DFT results

stannite Ag$_2$CdGeSe$_4$ was studied in r²SCAN+rVV10, where its energy of formation equals -0.34 eV per atom. Within at 0 K, r²SCAN, PbTiGeO$_5$ (space group C2/c) is found to have a largest clamped Pockels coefficient r of 82.23 pm/V, a clamped n³r in the best direction of 1057.0 pm/V and a largest clamped n³r over the permittivity along the field of 10.41 pm/V. BaZnSn (space group P6$_3$/mmc) was studied in DFT-PBEsol, where its phonon-limited resistivity at 300 K along the best direction equals 51.20 μΩ cm and its ratio of the highest to the lowest resistivity by direction equals 3.94. Within phonons at Γ and the response to a field (r²SCAN+rVV10), MgIBr (space group R3m) is found to have a static permittivity, as AMSET was given it of 6.7 and a polar phonon's effective energy of 34 meV. Sc$_4$Ge$_2$C (space group I4/mmm) was studied in DFT-r2SCAN, where its energy of formation equals -0.89 eV per atom. Within DFT-r2SCAN, KTaOCl4 (space group C2/m) (remark: without LO-TO splitting) is found to have a top optical phonon of 404 cm⁻¹. Within r²SCAN+rVV10, Zn2GaPS2 (space group Imm2, #44) is found to have a net moment of 0.00 μB per atom. CaGe2 (space group I41/amd) was studied in DFT-r2SCAN, where its net moment equals 0.00 μB per atom. Within DFT-r2SCAN, gallium(III) sulfide (space group Pmmn) is found to have an electronic permittivity of 5.02. Measurements on Ga2S3 (γ, F-43m) find an electronic permittivity of 5.8 (298 K, infrared reflectivity). LiMgSCl (space group P4/mmm) was studied in DFT-r2SCAN, where its energy of formation equals -1.82 eV per atom. Within DFT-PBEsol, CaLaN$_2$H (space group R3m) is found to have a net moment of 0.00 μB per atom. Within r²SCAN, from the optical spectrum, LiGeSb (space group F-43m) is found to have a plasma energy of the free electrons of 3.28 eV.